Simulation summary

h-BN [P63/mmc, No. 194], C_B-Mg_B complex, at the measured lattice, charge +1, spin 1/2, about C1 symmetry, nucleus: C with 3 N at 1.31 to 1.40 Å, part of the defect, 4.02 Å from the atom with the most spin / r²SCAN on HSE06 geometries / N↑ − N↓ in the atom's Voronoi cell -0.001 electrons
Mo substituting for Ni at the coincidence interface of NiAl(110) with O-terminated α-quartz SiO2(0001), one solute atom per 1.74 nm², matched at 15:8 surface cells, rotated by 30°, SiO2 strained by 2.9% and 0.8% / PBEsol (remark: the same calculation in r2SCAN missed its lab check; an idealized interface, with no sites tried inside the SiO2; the partner has distorted; the conductor would break within itself first; the fracture surfaces are metastable; the bare oxygen-rich face may have a lower form) / change in ideal work of separation per segregant atom, Rice-Wang thermodynamic model, segregant on the NiAl fracture surface (negative if embrittling) 0.13 eV
Nb self-diffusion along the Σ5 (310)[001] symmetric tilt grain boundary in bcc Nb / RPBE (remark: the same calculation in r2SCAN missed its lab check; may depend on the cell's width) / activation energy for diffusion along [1-30] (including any defect formation energy) 1.31 eV / activation energy in the easiest direction minus the bulk value -2.82 eV
a-InGaZnO4 (cooling rate 3 K/ps), 24 Zn atoms, defect-free, quenched sample 6 / r²SCAN with semicore states (remark: such values missed their lab check; a learned potential made the glass) / average absolute nuclear quadrupole coupling constant C_Q of ⁶⁷Zn across all sites 21.9 MHz / site-averaged magnitude of the ⁶⁷Zn NMR quadrupolar coupling C_Q (16 sites with 4 O in the first coordination shell) 21.8 MHz / site-averaged magnitude of the ⁶⁷Zn NMR quadrupolar coupling C_Q (7 sites with 5 O in the first coordination shell) 17.1 MHz
F-43m GaSb host with cadmium incorporated at 3.12% of the gallium lattice positions (5.5×10²⁰ cm⁻³), periodic array of neutral dopants, at the undoped r2SCAN+rVV10 lattice, no spin-orbit coupling / LAK on r²SCAN geometries (remark: not checked against measurements) / zone-folding-corrected Fermi velocity ratio vF(doped)/vF(undoped band) 0.99 / spectral weight of the band crossing EF after unfolding 90 % / Cd-derived fraction of the band at the Fermi level EF 2.5 % / projected weight of the undoped band on the atom to be replaced, at the Fermi surface 0.8 %
solid Os(C9H5F3N3)2(CO)2 (C9H5F3N3 has SMILES FC(F)(F)c1cc(-c2ccccn2)[n-]n1), molecular crystal, space group P2/c, 4 formula units per primitive cell, an ordered model of a disordered crystal / PBE0-D4//rev-vdW-DF2 (remark: the same calculation in rev-vdW-DF2 missed its lab check on differences between like compounds) / energy of sublimation in the static-lattice approximation 157.9 kJ/mol / ΔH_subl at T = 298 K 153.1 kJ/mol / D4 dispersion correction to the static sublimation energy 153.6 kJ/mol
near-interface O vacancy in SiO2/Ge(001), 0.4 Å into the Ge from interface 2, at a site bonded to 2 Ge / HISS (remark: one site in one model; a metastable level in HSE06; the same calculation in HSE06 missed its lab check) / -1/-2 CTL with respect to the VBM of Ge 0.76 eV
gaseous Ga(SH)3, name: tris(sulfanyl)gallium / G0W0@ωB97X-D3(BJ)//ωB97X-D3(BJ) / electron binding energy of occupied level 1, numbered downward from the highest with degenerate levels taken together 10.0 eV